Computed values

MgFe2PdO6 [R3]
functional: DFT-HSE06
theoretical least direct gap: 2.56 eV
density: 5.51 g/cm³
energy above competing phases: 71 meV/atom